Calculated properties

At the r2SCAN+rVV10 level, silver sulfide (Cmcm, No. 63) shows a bulk modulus of 46 GPa. According to r2SCAN+rVV10, Cs2AgTaTeS3 (Cc, No. 9) has a bulk modulus of 17 GPa.